DFT results

Task: estimate the HSE06 result for an O vacancy whose neighbors include 2 N in place of 2 O, near the interface of a-HfO2 on a-InGaZn4O7 (0.2 Å deep in a-HfO2, measured from interface 1) (remark: one site in one model; shallow levels aren't counted; the defect moves or rebonds away from this site).
Answer: energetically favored charge state with the Fermi level at the top of the valence band of amorphous InGaZn4O7 4 e and stable charge state at the CBM of amorphous InGaZn4O7 1 e

Task: estimate the HSE06 result for a near-interface O vacancy with added NH, for a-Al2O3 on a-InGaZn4O7 (0.2 Å deep in a-Al2O3, measured from interface 1) (remark: one site in one model; shallow levels aren't counted; the passivant doesn't stay bonded at the defect).
Answer: energetically favored charge state with the Fermi level at the top of the valence band of amorphous InGaZn4O7 2 e and stable charge state at the CBM of amorphous InGaZn4O7 0.00 e